First-principles data

[PBE0-D3(BJ)/SMD//B3LYP-D4] HF2⁻-induced Si–Si cleavage of SiF3-SiH2OH in water (cluster model for Si), 3 additional explicit H₂O, etchant at 1 mol L⁻¹, associative reaction path (remark: this method missed its lab check; the change with temperature is unreliable): log10 of the reaction rate per bond in 1/s from the Eyring equation at 80 °C with 1 M etchant = 2.5
[ωB97M-V/C-PCM//B3LYP-D4] aqueous scission of the silicon–nitrogen bond in Si(CH3)(NH2)2-NHSiH3 (a molecular model for SiCN) by H3PO4 in the presence of H3O⁺, 3 additional explicit water molecules, 1 M preassociated etchant, associative pathway (remark: this method missed its lab check; the change with temperature is unreliable; probably overstates the barrier, as another protonated group would leave first; ωB97M-V's Si-N barriers are far below those from measured etch rates): log10 of the reaction rate per bond in 1/s from the Eyring equation at 80 °C with the preassociated etchant complex at 1 M = 3.3, log10 of the reaction rate per bond in 1/s from the Eyring equation at 160 °C with the preassociated etchant complex at 1 M = 5.1
[LC-ωPBE-D3(BJ)/SMD//B3LYP-D4] GeH2(GeH3)-H + H2SO5 reaction (Ge–H oxidation, aqueous, Ge cluster model), 3 more explicit waters, c(etchant) = 1 mol/L, etchant preassembled, oxidation in one step (remark: this method missed its lab check; the change with temperature is unreliable; B3LYP-D4 and ωB97M-V disagree, so the saddle may be misplaced; ωB97M-V's barriers for Ge and SiGe are far above those from measured etch rates): log10 of the reaction rate per bond in 1/s from the Eyring equation at 80 °C with the preassociated etchant complex at 1 M = -8.9, log10 of the reaction rate per bond in 1/s from the Eyring equation at 130 °C with the preassociated etchant complex at 1 M = -7.2
[LC-ωPBE-D3(BJ)/SMD//B3LYP-D4] Si–H bond of SiH(GeH3)2–H, a SiGe cluster model, cleaved by water with H3PO4 assisting, in water, microsolvated by 3 additional H2O, c(etchant) = 1 mol/L, direct path without an adduct (remark: this method missed its lab check; the change with temperature is unreliable): log10 of the reaction rate per bond in 1/s from the Eyring equation at 80 °C with 1 M etchant = -8.6, log10 of the reaction rate per bond in 1/s from the Eyring equation at 160 °C with 1 M etchant = -6.4
[PBE0-D3(BJ)/SMD//B3LYP-D4] the aqueous oxidation of the Ge-Si bond of GeH2(SiH3)-SiH3 (a cluster model of SiGe) by HO2⁻, 4 further explicit waters, etchant at 1 mol/L, multistep oxidation (remark: this method missed its lab check; the change with temperature is unreliable; ωB97M-V's barriers for Ge and SiGe are far above those from measured etch rates): log10 of the reaction rate per bond in 1/s from the Eyring equation at 80 °C with 1 M etchant = 4.0
[r2SCAN-D4/SMD//B3LYP-D4] Si-Si bond of the silicon cluster model SiH3-SiH3 undergoing oxidation by Br2 in aqueous solution, one-step oxidation, [etchant] = 1 M, 3 extra explicit H2O (remark: this method missed its lab check; the change with temperature is unreliable): log10 of the reaction rate per bond in 1/s from the Eyring equation at 80 °C with 1 M etchant = 3.9
[LC-ωPBE-D3(BJ)/SMD//B3LYP-D4] Ge-O bond breaking by H3PO4(aq) in GeO2 modeled as a Ge(OGeH3)(OH)2-OGeH3 cluster, 3 additional explicit H₂O, etchant at 1 mol L⁻¹, associative reaction path (remark: this method missed its lab check; the change with temperature is unreliable): log10 of the reaction rate per bond in 1/s from the Eyring equation at 80 °C with 1 M etchant = 6.0, log10 of the reaction rate per bond in 1/s from the Eyring equation at 160 °C with 1 M etchant = 5.2
[LC-ωPBE-D3(BJ)/SMD//B3LYP-D4] B(OH)2-OSi(OH)3 + HF reaction in water (B–O cleavage, borosilicate glass cluster model), 4 additional explicit H₂O, etchant at 1 mol L⁻¹, associative reaction path (remark: this method missed its lab check; the change with temperature is unreliable): log10 of the reaction rate per bond in 1/s from the Eyring equation at 80 °C with 1 M etchant = 3.1
[PBE0-D3(BJ)/SMD//B3LYP-D4] reaction Si(SiH3)(OH)2-SiH3 + HF (Si-Si cleavage, aqueous, Si cluster model), 1 extra explicit H2O, 1 M etchant, associative mechanism (remark: this method missed its lab check; the change with temperature is unreliable): log10 of the reaction rate per bond in 1/s from the Eyring equation at 80 °C with 1 M etchant = -2.2
[PBE0-D3(BJ)/SMD//B3LYP-D4] Si-N cleavage reaction in silicon nitride wet etching by aqueous OH⁻ (model cluster Si(NH2)2(OH)-NHSiH3), 6 additional explicit H₂O, etchant at 1 mol L⁻¹, associative reaction path (remark: this method missed its lab check; the change with temperature is unreliable; ωB97M-V's Si-N barriers are far below those from measured etch rates): log10 of the reaction rate per bond in 1/s from the Eyring equation at 80 °C with 1 M etchant = 3.4
[LC-ωPBE-D3(BJ)/SMD//B3LYP-D4] the aqueous cleavage of the Ge-O bond of Ge(OH)3-OSiH3 (a cluster model of SiGe's oxide) by water, 6 further explicit waters, in pure water, associative path (remark: this method missed its lab check; the change with temperature is unreliable): log10 k (Eyring, per bond, k in s⁻¹, 80 °C, pure water) = 4.1, log10 k (Eyring, per bond, k in s⁻¹, 160 °C, pure water) = 3.6
[PBE0-D3(BJ)/SMD//B3LYP-D4] Al-N bond-breaking step in wet etching of AlN (modeled by the Al(OH)F(H2O)-NHAl(OH)2(H2O) cluster) by liquid water, hydrolysis in pure water, 3 additional explicit water molecules (remark: this method missed its lab check; the change with temperature is unreliable; the metal has fewer neighbors than in many solids, so may react far more easily than its film; the metal may hold too few waters; ωB97M-V's barriers on metals are below measured ones; forms with a further bridge, which can be much lower, were left out): log10 k (Eyring, per bond, k in s⁻¹, 80 °C, pure water) = 5.6, log10 k (Eyring, per bond, k in s⁻¹, 160 °C, pure water) = 5.8
[PBE0-D3(BJ)/SMD//B3LYP-D4] the aqueous cleavage of the Si-H bond of Si(SiH3)3-H (a cluster model of silicon) by OH⁻, 1 further explicit water, etchant at 1 mol/L, associative path (remark: this method missed its lab check; the change with temperature is unreliable; with so few waters the barrier may be far off): log10 of the reaction rate per bond in 1/s from the Eyring equation at 80 °C with 1 M etchant = 4.3
[r2SCAN-D4/SMD//B3LYP-D4] Si-O bond-breaking step in wet etching of SiO2 (modeled by the Si(OSiH3)(OH)2-OSiH3 cluster) by liquid water, associative reaction in pure water with 6 more waters included explicitly (remark: this method missed its lab check; the change with temperature is unreliable): log10 k (Eyring, per bond, k in s⁻¹, 80 °C, pure water) = 1.4, log10 k (Eyring, per bond, k in s⁻¹, 160 °C, pure water) = 1.6
[PBE0-D3(BJ)/SMD//B3LYP-D4] HCl-assisted H2O2 oxidation of the Si–H bond in Si(SiH3)(OH)2-H in water (Si cluster model), 3 additional explicit water molecules, 1 M preassociated etchant, stepwise oxidation (remark: this method missed its lab check; the change with temperature is unreliable): log10 of the reaction rate per bond in 1/s from the Eyring equation at 80 °C with the preassociated etchant complex at 1 M = -2.5
[LC-ωPBE-D3(BJ)/SMD//B3LYP-D4] Si–H bond of SiH(GeH3)2–H, a SiGe cluster model, cleaved by water with NH3 assisting, in water, 3 additional explicit H₂O, etchant at 1 mol L⁻¹, associative reaction path (remark: this method missed its lab check; the change with temperature is unreliable; rough, as its top isn't a saddle): log10 of the reaction rate per bond in 1/s from the Eyring equation at 80 °C with 1 M etchant = -3.8